Simulation summary

| formula | space group | system | functional | surface energy [J m-2] |
|---|---|---|---|---|
| CaTbGe3 | Pmmn | (001) surface | r²SCAN | 0.47 |